DFT results

We ran r2SCAN on mode I cleavage on (101) in iridium monosilicide in Pnma (MnP-type structure, axes b < a < c, cut between atomic planes 0.98 Å apart, with Si outermost on both sides) and found that its traction (at a rigid opening of 1.05 Å) is 25.5 GPa, its traction (at a rigid opening of 1.4 Å) is 14.8 GPa, its traction (at a rigid opening of 1.9 Å) is 6.62 GPa, its traction (at a rigid opening of 2.6 Å) is 2.29 GPa and its traction (at a rigid opening of 3.6 Å) is 0.55 GPa.
We ran r2SCAN on mode I cleavage on (100) in Cu3Pd in Pm-3m (L12 structure, cut between atomic planes 1.84 Å apart, with Cu outermost on one side and Cu and Pd on the other) and found that its traction (at a rigid opening of 0.15 Å) is 12.2 GPa, its traction (at a rigid opening of 0.3 Å) is 19.4 GPa, its traction (at a rigid opening of 0.45 Å) is 22.7 GPa, its traction (at a rigid opening of 0.6 Å) is 23.5 GPa, its traction (at a rigid opening of 0.8 Å) is 22.1 GPa and its traction (at a rigid opening of 1.05 Å) is 18.4 GPa.